Calculated properties

With RPBE//rev-vdW-DF2, we obtain for AlH2(dmap) adsorbed on Al-terminated Ni2Al3(10-11) (dmap: 1-dimethylamino-2-propoxide) (remark: the same calculation in rev-vdW-DF2 missed its lab check on binding energies) an adsorption Gibbs free energy ΔG_ads(T, p) at T = 200 °C and p = 10 Pa, harmonic approximation of 0.12 eV, an adsorption Gibbs free energy ΔG_ads(T, p) at T = 300 °C and p = 10 Pa, harmonic approximation of 0.42 eV and an adsorption Gibbs free energy ΔG_ads(T, p) at T = 400 °C and p = 10 Pa, harmonic approximation of 0.72 eV.